Simulation summary

GaBSb2 in P-4m2 by DFT-PBEsol → elastic stiffness constant C44 53.73 GPa, VRH Poisson's ratio 0.251, empirical-model Hv 6.487 GPa, polycrystalline longitudinal elastic wave velocity vl 4.685 km/s, polycrystalline transverse sound velocity 2.701 km/s, Debye temperature from elastic constants 314.7 K